DFT results

Within r2SCAN+rVV10, the reaction La* + 3 F* + 2 Htfac(g) → La vacancy + LaF(tfac)2(g) + 2 HF(g) (tfac = trifluoroacetylacetonate) at a top La atom (originally bonded to 9 F) on LaF3(0001) (1.33 nm² cell) (remark: this method missed its lab check on which materials etch) is found to have an overall reaction energy, normalised to the number of atoms removed of 5.59 eV.
A Zn atom (bonded to 4 O; 3.77 Å from the defect) at interstitial H (charge -1; as H on metal; nearest metals Zn at 1.7 Å, Zn at 1.7 Å, Zn at 2.1 Å, Zn at 2.6 Å and In at 3.1 Å) in amorphous oxide of In and Zn in the atomic ratio 1:5 was studied in HSE06 on r2SCAN geometries (remark: such values missed their lab check; a learned potential made the glass; usually not the lowest form at this charge), where its ⁶⁷Zn quadrupole coupling constant (C_Q) equals 22.7 MHz.
Ir on Y's site in rhombohedral YOF (R-3m) was studied in r2SCAN with HSE06 band edges (remark: spin-orbit coupling matters here, and is left out; less sure for a partly filled d or f shell; the host's gap may be too narrow), where its (1−/0) acceptor level above the valence band equals 3.12 eV, its (1−/0) acceptor level below the conduction band equals 3.52 eV, its (2−/1−) double acceptor level above the valence band equals 3.83 eV and its (2−/1−) double acceptor level below the conduction band equals 2.81 eV.
Within ωB97M-V/C-PCM//B3LYP-D4, the reaction HF + Sc(OH)$_{2}$(NHScF(OH)(H$_{2}$O))(H$_{2}$O) → Sc(OH)$_{2}$(NH$_{2}$)(H$_{2}$O) + ScF$_{2}$(OH)(H$_{2}$O) in water (solutes in molecular (undissociated) form, 1 M in pure water, implicit solvation only) (remark: checked against only a few measurements) is found to have a ΔG$_{rxn}$ at 25 °C of -110.2 kJ mol⁻¹.
An ordered monolayer of the alcohol C18H38O (R-OH → RO* + ½ H2, R = octadecyl) on Cu(100) (clean surface) (coverage 3.94 molecules nm⁻², 1 per surface cell) was studied in r2SCAN+rVV10 on rev-vdW-DF2 geometries (remark: this kind of calculation missed its lab check; such changes were mostly too negative), where its overlayer-induced change in work function ΔW equals -0.68 eV.
An added F atom (bonded to 1 Ga at 1.90 Å and 1 In at 2.24 Å with an angle of 111°; 1.2 Å into the amorphous In3GaZn2O8 from the interface) at an O vacancy with added F (charge +1; 1.2 Å into the amorphous In3GaZn2O8 from the interface) in a stack of amorphous In$_{3}$GaZn$_{2}$O$_{8}$ capped with amorphous Al$_{2}$O$_{3}$ was studied in PBEsol ΔSCF on HSE06 geometries (remark: atoms' shifts narrowly missed their lab check; one small model of the interface), where its XPS binding energy of F 1s from the valence-band edge of amorphous In$_{3}$GaZn$_{2}$O$_{8}$, with single-line calibration to experiment equals 683.95 eV.
Within ωB97M-V with measured sublimation enthalpies, the reaction Rh(hfac)(CO)2(g) + 7/4 O3(g) → Rh(s) + 5/4 CF4(g) + 23/4 CO(g) + 7/4 O2(g) + HF(g) (hfac: hexafluoroacetylacetonate) (remark: this method missed its lab check) is found to have a ΔH$_{rxn}$(298 K) of -5.57 eV.
An antimony dopant on a selenium site in ordered GeSe$_{0.25}$S$_{0.75}$ (P$\bar{1}$, #2) (chemically ordered alloy, elemental reservoirs (Δμ$_{i}$ = 0 for all species)) was studied in HSE06 hybrid DFT (remark: not checked against measurements), where its midgap formation energy equals 1.46 eV, its thermodynamically stable charge state at E$_{F}$ = E$_{VBM}$ + E$_{g}$/2 equals -1 e, its ΔE$_{f}$(q = +3) with the Fermi energy at the VBM equals 1.61 eV, its ΔE$_{f}$(q = +1) with the Fermi energy at the VBM equals 1.71 eV, its ΔE$_{f}$(q = 0) with the Fermi energy at the VBM equals 1.81 eV and its ΔE$_{f}$(q = -1) with the Fermi energy at the VBM equals 2.28 eV.
B on Cd's site in zinc-blende CdTe (F-43m) was studied in r2SCAN+rVV10 with HSE06 band edges (remark: this method missed its lab check), where its max. stable charge state q equals 1 e and its minimum stable charge state equals 0.00 e.
A cobalt dopant on a hafnium site in hafnium silicate (I4$_{1}$/amd, #141) (charge 0, spin 5/2, about Cs symmetry, nucleus: O with 1 Si at 1.63 Å, 1 Co at 1.98 Å and 1 Hf at 2.23 Å, 1.98 Å from the atom with the most spin) was studied in r2SCAN on HSE06 geometries (remark: in a test radical the isotropic part was over 25% off the all-electron value), where its a$_{iso}$(¹⁷O) equals -16.8 MHz and its anisotropic ¹⁷O hyperfine coupling constant b (A∥ = a + 2b) equals -2.26 MHz.
An O atom (bonded to 1 Si at 1.59 Å and 1 La at 2.25 Å with an angle of 143°; 3.7 Å from the defect's centre; 0.6 Å into the amorphous SiO2 from the SiO2/HfO2 interface nearest the channel's upper face) at an O vacancy with added H (charge +1; at the SiO2/HfO2 interface nearest the channel's upper face) in a stack of La-incorporated HfO$_{2}$/SiO$_{2}$ on Si(001) was studied in HSE06 ΔSCF (remark: atoms' shifts narrowly missed their lab check; one small model of the interface; includes a wider rearrangement of the stack; atoms move off their sites), where its O 1s BE shift vs. the same atom without the defect equals -2.05 eV.
Within HSE06 on r2SCAN geometries, a Ga atom (bonded to 6 O; 3.91 Å from the defect) at interstitial H (charge +1; as a hydroxyl; nearest metals Ga at 2.4 Å, In at 2.7 Å, Ga at 3.0 Å, Zn at 3.1 Å and Ga at 3.4 Å) in a-In–Ga–Zn–O with cation ratio In:Ga:Zn = 1:4:1 (remark: such values missed their lab check; a learned potential made the glass) is found to have a ⁷¹Ga quadrupole coupling constant (C_Q) of 17.7 MHz.
(CH$_{3}$)$_{3}$CNH$_{2}$(ads) on Ru(0001) at a preadsorbed p-cymene coverage of 0.6 nm⁻² (1.59 nm² cell, cymene: p-cymene) was studied in RPBE//rev-vdW-DF2 (remark: the same calculation in rev-vdW-DF2 missed its lab check on clean surfaces), where its adsorption energy, with more negative values meaning stronger binding equals -0.09 eV.
Within HSE06 on r2SCAN geometries, heavily Te-doped diamond (Fd-3m, doping concentration 1.4 × 10²¹ cm⁻³, 0.781% of C lattice sites) (neutral dopants in a periodic supercell, lattice constants fixed at the undoped r2SCAN values, 3m site symmetry, without SOC) (remark: not checked against measurements; another form is close in energy, and other methods may prefer it) is found to have a theoretical mean energy of the Te p in-gap level relative to the valence band maximum of 4.16 eV, a theoretical lower bound of the Te p defect band in the gap, referenced to the VB edge of 4.12 eV, a theoretical maximum energy of the Te p level in the gap above the VBM of 4.20 eV, an in-gap Te p-level filling of 100 % and a tellurium share of the tellurium p level in the band gap of 37 %.
Within r2SCAN on HSE06 geometries, interstitial cobalt in cubic gallium arsenide (S = 1 center with charge +1, pseudo-T$_{d}$ symmetry) is found to have a net spin magnetization summed over all As sites of 0.08 electrons, a net spin magnetization summed over all Co sites of 1.82 electrons and a net spin magnetization summed over all Ga sites of 0.10 electrons.
CH$_{3}$CH$_{2}$CH adsorbed on the Al/Cu-terminated (001) surface of η2-CuAl, indexed with b < c < a was studied in RPBE//rev-vdW-DF2 (remark: the same calculation in rev-vdW-DF2 missed its lab check), where its formation energy (reference species: CH$_{4}$(g), H$_{2}$(g)) equals 2.75 eV.